DFT results

Nb2Mo2CN3 in P2/m, no. 10 by r2SCAN → average DOS within approximately ±0.2 eV of the Fermi level 0.256 states/eV per atom
Pd5AgS in P4/mmm, no. 123 by r2SCAN (remark: doubtful) → average DOS within approximately ±0.2 eV of the Fermi level 0.499 states/eV per atom
NiAl3 in C2/m, no. 12 by PBEsol → average DOS within approximately ±0.2 eV of the Fermi level 0.474 states/eV per atom, mean magnitude of the group velocity on the Fermi surface 6.616 10⁵ m/s
In4AsBi3 in P-43m, on the lattice of Ga4AsBi3 by HSE06 → average DOS within approximately ±0.2 eV of the Fermi level 0.010 states/eV per atom
TiNb2Ga in P42/mmc, no. 131, on the lattice of TiNb2Sn by BEEF-vdW → average DOS within approximately ±0.2 eV of the Fermi level 1.591 states/eV per atom
Ni6In2N in Fm-3m by SOGGA (remark: doubtful: the average over energy may be far from the value at the Fermi level itself, and can even change the other way) → average DOS within approximately ±0.2 eV of the Fermi level 0.660 states/eV per atom
CaZn3In in I4mm, no. 107 by PBEsol → average DOS within approximately ±0.2 eV of the Fermi level 0.428 states/eV per atom
Cu2GeS2Se in Imm2, +1% biaxial strain in the (001) plane by r2SCAN+D3(BJ)-ATM → average DOS within approximately ±0.2 eV of the Fermi level 0.042 states/eV per atom, strain energy 1.130 meV atom⁻¹, mean biaxial stress (tension positive) 0.940 GPa
Au3Ag in Pmm2, at 1.5 GPa by r2SCAN+SOC → average DOS within approximately ±0.2 eV of the Fermi level 0.323 states/eV per atom, mean magnitude of the group velocity on the Fermi surface 10.30 10⁵ m/s
Ga2Se2Te in R3m, no. 160 by optB88-vdW → average DOS within approximately ±0.2 eV of the Fermi level 0.331 states/eV per atom
TaN in Pm-3m, no. 221, on the lattice of WN by r2SCAN → average DOS within approximately ±0.2 eV of the Fermi level 0.660 states/eV per atom
GaGeAs in R-3m, no. 166, on the lattice of GaGeSb by HSE06 → average DOS within approximately ±0.2 eV of the Fermi level 0.020 states/eV per atom
MgCuIn in F-43m, no. 216 by PBEsol → average DOS within approximately ±0.2 eV of the Fermi level 0.393 states/eV per atom, mean magnitude of the group velocity on the Fermi surface 10.79 10⁵ m/s, Hill-averaged shear modulus GH 26.96 GPa, E_VRH 71.01 GPa, elastic stiffness constant C11 105.2 GPa, elastic stiffness constant C12 44.40 GPa
LaSc2Cu in P4mm, no. 99 by HSE06 → average DOS within approximately ±0.2 eV of the Fermi level 1.252 states/eV per atom, mean magnitude of the group velocity on the Fermi surface 1.891 10⁵ m/s
Zr2CuGe in P4/mmm, no. 123, on the lattice of Ti2CuGe by r2SCAN+SOC → average DOS within approximately ±0.2 eV of the Fermi level 0.610 states/eV per atom
CaPdAg4 in F-43m, no. 216, -0.5% biaxial strain in the (111) plane by HSE06 → average DOS within approximately ±0.2 eV of the Fermi level 0.247 states/eV per atom, strain energy 0.398 meV atom⁻¹, mean biaxial stress (tension positive) -0.677 GPa
CdBiP in I212121, no. 24 by LDA → average DOS within approximately ±0.2 eV of the Fermi level 0.033 states/eV per atom
Hf2ZrVN4 in Pmm2, no. 25 by LDA → average DOS within approximately ±0.2 eV of the Fermi level 0.465 states/eV per atom
YScCTe in P-6m2, no. 187 by r2SCAN → average DOS within approximately ±0.2 eV of the Fermi level 0.155 states/eV per atom
AuInBi in P63mc, no. 186 by MS-B86bl → average DOS within approximately ±0.2 eV of the Fermi level 0.471 states/eV per atom
Ni3FeAl4 in P4/mmm, no. 123 by vdW-DF-C09 → average DOS within approximately ±0.2 eV of the Fermi level 0.599 states/eV per atom
FeCo4Pd in P3m1, no. 156 by AM05 → average DOS within approximately ±0.2 eV of the Fermi level 1.132 states/eV per atom, spin polarisation near the Fermi level -68.17 %, maximum local spin moment 2.415 μB
LaTaAs2 in R-3m, on the lattice of LaHfAs2 by r2SCAN → average DOS within approximately ±0.2 eV of the Fermi level 0.425 states/eV per atom, mean magnitude of the group velocity on the Fermi surface 3.951 10⁵ m/s, direction-averaged Drude plasma frequency 2.899 eV, bare in-plane plasma frequency ωp,ab 3.090 eV, Drude plasma frequency for light polarized along c 2.472 eV, direction-averaged resistivity scaling figure of merit (ρ0λ) 25.10 10⁻¹⁶ Ω m²
Pt2Te in P63/mmc, no. 194 by rev-vdW-DF2 → average DOS within approximately ±0.2 eV of the Fermi level 0.532 states/eV per atom